DFT results

According to HSE06 on r²SCAN geometries, an O atom (neighbours Zn at 1.90 Å (which has 4 O), In at 2.09 Å (5 O), In at 2.10 Å (6 O); 2.92 Å from the defect) at an O vacancy (charge +1; the missing O was bonded to 2 In and 1 Zn; nearest metals In at 2.1 Å, In at 2.1 Å, Zn at 2.7 Å, Zn at 3.6 Å and Zn at 3.7 Å) in amorphous InGaZnO4 of low density (5.53 g/cm³) (remark: not checked against measurements; a learned potential made the glass; it may ionize in a larger cell; this form is never the stable one in HSE06) has a Fermi contact coupling A_iso of ¹⁷O of -65.0 MHz, a smallest-magnitude principal component of the oxygen-17 hyperfine interaction of -58.0 MHz, an intermediate-magnitude principal value of the ¹⁷O hyperfine tensor of -58.3 MHz and a ¹⁷O hyperfine coupling Azz (largest-magnitude principal value) of -78.6 MHz.
According to r²SCAN+rVV10//rev-vdW-DF2, Al(CH3CH(CH2)CH3)2(CH3) adsorbed on Al-terminated Al3Ti(110) (remark: the same calculation in rev-vdW-DF2 missed its lab check; some starts fell apart, so it may be short-lived) has an adsorption energy, with more negative values meaning stronger binding of -1.11 eV and a formation energy (reference species: Al(s), CH₄(g), H₂(g)) of 5.48 eV.